Q: What does DFT-PBEsol give for Cl substituting for Te (3-fold site) in SnGe2SeTe2 (P3m1) (1 in 8) (remark: doubtful: it includes the strain energy of another functional's geometry)?
A: The substitution energy E_sub is -0.02 eV.

Q: What does DFT-PBEsol give for an In_{Ge} center (4-fold site) in rhombohedral Ge2SiN4 (R3m, No. 160) (1 in 8)?
A: The substitution energy E_sub is 2.88 eV.

Q: What does DFT-PBEsol give for a Sb_{Zr} center in cubic ZrTiBa2O6 (Fm-3m, No. 225) (1 in 4) (remark: doubtful)?
A: The substitution energy E_sub is 6.91 eV.

Q: What does DFT-PBE give for a Ga_{Si} center (next to 2 As and 2 P) in monoclinic Be2Si2As3P (Pm, No. 6) (1 in 8) (remark: doubtful: it includes the strain energy of another functional's geometry)?
A: The substitution energy E_sub is -0.42 eV.

Q: What does DFT-PBE give for a F_{O} center in beta-TaNO (1 in 8)?
A: The substitution energy E_sub is 0.62 eV.

Task: estimate the DFT-PBEsol result for a N_{C} center (site 1 of 3) in trigonal Ta5ZrC6 (P-3m1, No. 164) (1 in 24) (remark: doubtful).
Answer: substitution energy E_sub -1.64 eV

Q: What does MACE-MPA-0 (machine-learned potential) give for a B_{C} center in hexagonal AlTa3C2 (P6_3/mmc, No. 194) (1 in 16)?
A: The substitution energy E_sub is 0.24 eV.

Q: What does DFT (LDA) give for Ga substituting for Cd in CdZnSe2 (R3m) (1 in 7) (remark: doubtful: it includes the strain energy of another functional's geometry)?
A: The substitution energy E_sub is 0.72 eV.

Q: What does DFT-PBE give for a Ga_{Sn} center in orthorhombic SnLa2S5 (Pbam, No. 55) (1 in 4)?
A: The substitution energy E_sub is 0.36 eV.

Task: estimate the DFT (LDA) result for Ga substituting for Sn in CsRbSnI6 (F-43m) (1 in 4) (remark: doubtful: it includes the strain energy of another functional's geometry).
Answer: substitution energy E_sub 0.35 eV

Task: estimate the DFT (LDA) result for a Te_{Sb} center in cubic Al4Sb3As (P-43m, No. 215) (1 in 12) (remark: doubtful: it includes the strain energy of another functional's geometry).
Answer: substitution energy E_sub 0.47 eV

Q: What does DFT (LDA) give for a Zn_{Au} center in rhombohedral AuPd (R-3m, No. 166) (1 in 16)?
A: The substitution energy E_sub is -1.10 eV.

Q: What does DFT (r2SCAN) give for Ge substituting for Sb in Sb2Se2Te (R-3m) (under +3% of biaxial strain in the (0001) plane (on the ordered crystal's own axes), 1 in 14) (remark: doubtful: it includes the strain energy of another functional's geometry)?
A: The substitution energy E_sub is 0.57 eV.

Task: estimate the AM05 result for a Sn_{Ga} center (site 1 of 3) in rhombohedral AlGa3O6 (R3, No. 146) (1 in 12) (remark: doubtful: it includes the strain energy of another functional's geometry).
Answer: substitution energy E_sub 2.84 eV

Task: estimate the rev-vdW-DF2 result for a Se_{S} center in orthorhombic IrSbS (Pmn2_1, No. 31) (1 in 8) (remark: doubtful: it includes the strain energy of another functional's geometry).
Answer: substitution energy E_sub 0.35 eV

Task: estimate the DFT-PBEsol result for a Pd_{Ir} center in cubic IrSi (P2_13, No. 198) (1 in 16) (remark: doubtful).
Answer: substitution energy E_sub 0.01 eV